DFT results

compound & case & method & remark & result \\
\hline
SiH(NMe2)3 adsorbed on bare hexagonal La2O3(0001) & molecularly adsorbed at 0.83 per nm² & r²SCAN+rVV10 & - & net Bader charge on the adsorbate 0.11 e; vacuum level shift on adsorption -0.08 eV \\
SiH2Cl adsorbed on Si-terminated CoSi2(111) precovered with 1.8 PF3 per nm² & 1.12 nm² cell & rev-vdW-DF2 & - & net Bader charge on the adsorbate -0.03 e; work function change on adsorption 0.19 eV; highest harmonic wavenumber of the adsorbate 2089 cm-1 \\
Al(C2H5)3 adsorbed on Al-terminated θ-CuAl2(001) precovered with 1.1 iPr-amd per nm² & 1.83 nm² cell, iPr-amd: N,N'-diisopropylacetamidinate & rev-vdW-DF2 & the surface itself rearranges; the layer rearranges into a higher form than its reference, and a lower one may exist & net Bader charge on the adsorbate -0.33 e; work function change on adsorption 0.08 eV; highest harmonic wavenumber of the adsorbate 2998 cm-1 \\
CH$_2$CCH adsorbate on Pt(111) & - & rev-vdW-DF2 & - & net Bader charge on the adsorbate -0.07 e; work function change on adsorption (one adsorbate per 1.29 nm²) -0.57 eV; highest harmonic wavenumber of the adsorbate 3048 cm-1 \\
(CH3)3CNH2 adsorbed on Ir(111) precovered with 2.9 CH2CHCH2 per nm² & 1.03 nm² cell & rev-vdW-DF2 & - & net Bader charge on the adsorbate 0.20 e; work function change on adsorption -0.31 eV; highest harmonic wavenumber of the adsorbate 3370 cm-1 \\
CH3 adsorbed on Si-terminated IrSi(011) (axes b < a < c) precovered with 4.4 PF3 per nm² & 1.57 nm² of surface per periodic cell & rev-vdW-DF2 & - & net Bader charge on the adsorbate -0.59 e; work function change on adsorption -0.03 eV; highest harmonic wavenumber of the adsorbate 3085 cm-1 \\
W(NtBu)2(NMe2)2 adsorbed on bare Cu2O(111) & coverage 0.81 per nm², intact & r²SCAN+rVV10 & - & net Bader charge on the adsorbate 0.16 e; vacuum level shift on adsorption -1.19 eV \\
AlH(iPr-amd) adsorbed on Co(0001) & iPr-amd: N,N'-diisopropylacetamidinate & rev-vdW-DF2 & some starts fell apart, so it may be short-lived & net Bader charge on the adsorbate 0.32 e; work function change on adsorption (one adsorbate per 1.33 nm²) -1.20 eV \\
adsorbed Si$_2$H$_6$ on tetragonal MoSi$_2$(112) (Si termination, 4.8 Cl/nm² preadsorbed) & 1.24 nm² of surface per periodic cell & rev-vdW-DF2 & - & net Bader charge on the adsorbate 0.01 e; work function change on adsorption -0.03 eV; highest harmonic wavenumber of the adsorbate 2161 cm-1 \\
N(CH$_3$)$_2$_ad on the RhAl(110) facet terminated by both Al and Rh in the presence of 11.9 preadsorbed aluminum atoms per nm² & 1.01 nm² of surface per periodic cell & rev-vdW-DF2 & - & net Bader charge on the adsorbate -0.91 e; work function change on adsorption -0.48 eV; highest harmonic wavenumber of the adsorbate 3011 cm-1 \\
Al(CH3)Cp adsorbed on Al/Ru-terminated RuAl(110) & - & rev-vdW-DF2 & an adsorbate's ring lies on the surface, and has nearly left its metal; some starts fell apart, so it may be short-lived & net Bader charge on the adsorbate 0.11 e; work function change on adsorption (one adsorbate per 1.01 nm²) -0.48 eV; highest harmonic wavenumber of the adsorbate 3085 cm-1 \\
SiH3 adsorbed on Ru/Si-terminated CsCl-type RuSi(110) precovered with 12.3 F per nm² & 0.97 nm² cell & rev-vdW-DF2 & the surface itself rearranges; the layer rearranges into a lower form than its reference; may include a further rebuilding of the surface & net Bader charge on the adsorbate 0.44 e; work function change on adsorption -0.52 eV; highest harmonic wavenumber of the adsorbate 2309 cm-1 \\
SiH$_2$I$_2$ adsorption on NiSi(111) terminated by both Ni and Si, bearing 1.9 preadsorbed ethylcyclopentadienyl ligands per nm² & 1.54 nm² of surface per periodic cell & rev-vdW-DF2 & - & net Bader charge on the adsorbate -0.30 e; work function change on adsorption 0.42 eV; highest harmonic wavenumber of the adsorbate 1980 cm-1 \\
SiH$_3$ on the (321) surface of molybdenum precovered with 3.0 (CH$_3$)$_3$CN species per nm² & 1.67 nm² of surface per periodic cell & rev-vdW-DF2 & the layer has a lower arrangement that the search missed; the search may have missed a lower arrangement of the layer & net Bader charge on the adsorbate -0.65 e; work function change on adsorption 0.05 eV; highest harmonic wavenumber of the adsorbate 2070 cm-1 \\
OOH on the (111) surface of rhodium precovered with 9.9 CO species per nm² & 1.01 nm² of surface per periodic cell & rev-vdW-DF2 & an adsorbed state may be short-lived & net Bader charge on the adsorbate -0.39 e; work function change on adsorption -0.36 eV; highest harmonic wavenumber of the adsorbate 3379 cm-1 \\
atomic H adsorbed on Si-terminated MnP-type RhSi(011) (axes b < a < c) precovered with 18.9 F per nm² & 1.58 nm² cell & rev-vdW-DF2 & the surface itself rearranges; the layer rearranges into a lower form than its reference; an adsorbed state may be short-lived; may include a further rebuilding of the surface & net Bader charge on the adsorbate -0.09 e; work function change on adsorption 0.10 eV; highest harmonic wavenumber of the adsorbate 1310 cm-1 \\
HCOOH on the (0001) surface of ruthenium precovered with 4.9 C$_2$H$_5$ species per nm² & 1.02 nm² of surface per periodic cell & rev-vdW-DF2 & the layer has a lower arrangement that the search missed; the search may have missed a lower arrangement of the layer & net Bader charge on the adsorbate -0.14 e; work function change on adsorption -0.23 eV; highest harmonic wavenumber of the adsorbate 2965 cm-1 \\
SiH2(NHtBu)2 adsorbed on hydroxylated β-Ga2O3(010), with 5.8 terminal OH and 5.8 bridging OH per nm² & molecularly adsorbed at 0.49 per nm² & r²SCAN+rVV10 & - & net Bader charge on the adsorbate 0.08 e; vacuum level shift on adsorption -0.23 eV \\
BCl$_3$ on Cl- and NH-terminated β-Si$_3$N$_4$(0001) (6.0 and 6.0 per nm², respectively) & molecularly adsorbed at 0.67 per nm² & r²SCAN+rVV10 & - & net Bader charge on the adsorbate 0.00 e; vacuum level shift on adsorption -0.03 eV \\
Hf(MeCp)2Me(OMe) adsorbed on bare W(110) & molecularly adsorbed at 0.67 per nm² & r²SCAN+rVV10 & partly dissociated, with a bond stretched by over 18% & net Bader charge on the adsorbate -1.02 e; work function change on adsorption -1.27 eV \\
acetic acid adsorbed on α-cristobalite SiO2(101) with 4.9 Cl per nm² & coverage 0.61 per nm², intact & r²SCAN+rVV10 & - & net Bader charge on the adsorbate -0.01 e; vacuum level shift on adsorption -0.23 eV \\
Ti(CH3CH(CH3)O)4 adsorbed on Si-terminated C54-TiSi2(111) precovered with 3.3 N(CH3)2 per nm² & 1.82 nm² of surface per periodic cell & rev-vdW-DF2 & - & net Bader charge on the adsorbate -0.05 e; work function change on adsorption 0.21 eV; highest harmonic wavenumber of the adsorbate 3022 cm-1 \\
Sn(NMe2)4 adsorbed on GaN(0001), with OH on three in four of the top Ga atoms and H2O on the rest & coverage 0.95 per nm², intact & r²SCAN+rVV10 & the slab has an unscreened polarization field; the surface is metastable, as it has a lower form & net Bader charge on the adsorbate 0.07 e; vacuum level shift on adsorption -0.55 eV \\
RuO$_4$ adsorbed on chlorinated rutile TiO$_2$(110) with 2.6 terminal and 2.6 bridging Cl per nm² & molecularly adsorbed at 0.87 per nm² & r²SCAN+rVV10 & - & net Bader charge on the adsorbate -0.09 e; vacuum level shift on adsorption -0.38 eV \\
Al(CH$_3$)$_2$ adsorbed on the mixed aluminum/nickel-terminated (110) face of NiAl already covered with 3.2 CH$_2$CHCH$_2$ species per square nanometer & 0.94 nm² of surface per periodic cell & rev-vdW-DF2 & - & net Bader charge on the adsorbate 0.38 e; work function change on adsorption 0.24 eV; highest harmonic wavenumber of the adsorbate 3032 cm-1 \\
O2 adsorbed on fluorinated wurtzite ZnO(0001), with 5.6 bridging F per nm² & coverage 0.92 per nm², intact & r²SCAN+rVV10 & the slab has an unscreened polarization field & net Bader charge on the adsorbate -0.02 e; vacuum level shift on adsorption -0.14 eV; magnitude of the adsorbate's Hirshfeld spin moment 1.94 μB \\
CH2C adsorbed on Al/Cu-terminated η2-CuAl(001) (axes b < c < a) & - & rev-vdW-DF2 & - & net Bader charge on the adsorbate -1.34 e; work function change on adsorption (one adsorbate per 1.23 nm²) 0.16 eV; highest harmonic wavenumber of the adsorbate 3015 cm-1 \\
SiH3CH3 adsorbed on Si-terminated NbSi2(10-12) precovered with 9.1 Cl per nm² & 1.53 nm² cell & rev-vdW-DF2 & the surface itself rearranges; an adsorbed state may be short-lived; the layer has a lower arrangement that the search missed; the search may have missed a lower arrangement of the layer; may include a further rebuilding of the surface & net Bader charge on the adsorbate 0.01 e; work function change on adsorption -0.07 eV; highest harmonic wavenumber of the adsorbate 3028 cm-1 \\
CoCl adsorbed on Co/Si-terminated CoSi(100) precovered with 3.4 N(CH3)2 per nm² & 1.17 nm² cell & rev-vdW-DF2 & - & net Bader charge on the adsorbate -0.43 e; work function change on adsorption 0.27 eV; highest harmonic wavenumber of the adsorbate 323 cm-1 \\
MoOCl4 adsorbed on Si-terminated Mo3Si(110) precovered with 5.2 I per nm² & 1.35 nm² cell & rev-vdW-DF2 & - & net Bader charge on the adsorbate -1.22 e; work function change on adsorption 0.60 eV; highest harmonic wavenumber of the adsorbate 657 cm-1 \\
EtSH adsorbed on hydroxylated monoclinic ZrO2(001), with 7.5 bridging OH per nm² & molecularly adsorbed at 0.93 per nm² & r²SCAN+rVV10 & - & net Bader charge on the adsorbate 0.07 e; vacuum level shift on adsorption -0.62 eV \\
ZnI adsorbate on Cu(111) & - & rev-vdW-DF2 & an adsorbate has partly split; some starts fell apart, so it may be short-lived & net Bader charge on the adsorbate -0.07 e; work function change on adsorption (one adsorbate per 0.9 nm²) -0.37 eV; highest harmonic wavenumber of the adsorbate 141 cm-1 \\